First-principles data

r2SCAN+U+rVV10 shifted to the HSE06 gap gives RbCaFe2Br8 (P-1) a refractive index at long wavelengths of 1.87, an electronic permittivity of 3.49, a refractive index at 589 nm of 1.98, a birefringence at long wavelengths of 0.026, a birefringence at 589 nm of 0.071 and an onset of direct absorption at 1 per μm of 2.33 eV.